monoclinic HfO2, interstitial cobalt (Co_i), spin state with total moment 2 μB for defect charge +1 and 1 μB for defect charge 0, metastable form of the defect at charge +1
functional: r2SCAN
remark: this method missed its lab check
(+1/0) CTL above the VBM: 3.37 eV
(+1/0) CTL below the CBM: 1.22 eV

free-standing 1T-ZrS2 monolayer with one Zr atom replaced by vanadium
functional: dielectric-dependent range-separated hybrid r²SCAN
remark: the defect holds the carrier little better than the perfect sheet does; one charge is never the lowest in HSE06 (negative U); such values missed their lab check
(+1/0) CTL above the VBM: 0.35 eV
(+1/0) CTL below the CBM: 2.51 eV
absolute (+1/0) transition level (vacuum level = 0): -7.16 eV

alpha-Si3N4, substitutional hydrogen on the nitrogen site (H_N), Wyckoff 2a site, 3-fold coordinated by Si, mean neighbour distance 1.73 Å
functional: HSE06
remark: the carriers may be the host's own; a charge may not be stable; the host's gap may be too narrow
(-2/-4) CTL above the VBM: 5.75 eV
(-2/-4) CTL below the CBM: 0.38 eV

ZnGaInO4 (P2/m), substitutional platinum on the gallium site (Pt_Ga), cation-ordered phase, lowest-total-energy configuration at each defect charge
functional: DD-r²SCAN
remark: not checked against measurements
(0/-1) CTL above the VBM: 3.02 eV
∂(ε(0/-1) − E_VBM)/∂P: 9 meV/GPa
∂(E_CBM − ε(0/-1))/∂P: 14 meV/GPa

excess Rh atom in non-crystalline SiO2, energetically preferred site of each cell, arithmetic mean over cells
functional: PBEsol on r²SCAN geometries
remark: not checked against measurements; a learned potential made the glass
(+2/+1) CTL above the VBM: 1.04 eV
(+1/0) CTL above the VBM: 2.37 eV
(0/-1) CTL above the VBM: 3.68 eV

3C-SiC (F-43m), vacancy of Si, in its lowest form at each charge
functional: DD-r²SCAN
remark: the spin is unsure; not checked against measurements
(0/-1) CTL above the VBM: 1.58 eV
∂(ε(0/-1) − E_VBM)/∂P: -7 meV/GPa
∂(E_CBM − ε(0/-1))/∂P: 5 meV/GPa

alpha-TeO2 (P41212), substitutional hydrogen on the oxygen site (H_O)
functional: HSE06
remark: the host's gap may be too narrow; this method missed its lab check
(+1/-1) CTL above the VBM: 2.83 eV
(+1/-1) CTL below the CBM: 1.37 eV

Al7BN8 (Cm), interstitial carbon (C_i), ordered phase of the alloy
functional: G₀W₀@r²SCAN + r²SCAN relaxation energies
remark: a lower state may be missing; the host's gap may be too narrow; not converged with the cell's size; not checked against measurements
(+2/0) CTL above the VBM: 2.87 eV
(0/-1) CTL above the VBM: 3.91 eV
(-1/-2) CTL above the VBM: 4.11 eV

excess Mo atom in non-crystalline TiO2, energetically preferred site of each cell, arithmetic mean over cells
functional: r²SCAN+rVV10 on r²SCAN geometries
remark: not checked against measurements; a learned potential made the glass
(+6/+5) CTL above the VBM: 2.01 eV

W monovacancy in a freestanding 2H-phase WTe2 monolayer
functional: dielectric-dependent range-separated hybrid r²SCAN
remark: such values missed their lab check
(+1/0) CTL above the VBM: 0.35 eV
(+1/0) CTL below the CBM: 1.55 eV
absolute (+1/0) transition level (vacuum level = 0): -4.85 eV
(0/-1) CTL above the VBM: 1.03 eV
(0/-1) CTL below the CBM: 0.87 eV
absolute (0/-1) transition level (vacuum level = 0): -4.17 eV

cuprite (Cu2O), substitutional calcium on the copper site (Ca_Cu)
functional: HSE06
remark: spin-orbit coupling matters here, and is left out; a less sure level; may be too deep; this method missed its lab check
(+1/0) CTL above the VBM: 1.69 eV
(+1/0) CTL below the CBM: 0.34 eV

substitutional N on the O site in freestanding BiOCl monolayer
functional: r²SCAN+rVV10
remark: one charge is never the lowest in HSE06 (negative U); such values missed their lab check
(+2/+1) CTL above the VBM: 0.94 eV
(+2/+1) CTL below the CBM: 2.25 eV
absolute (+2/+1) transition level (vacuum level = 0): -6.77 eV
(+1/0) CTL above the VBM: 0.32 eV
(+1/0) CTL below the CBM: 2.88 eV
absolute (+1/0) transition level (vacuum level = 0): -7.39 eV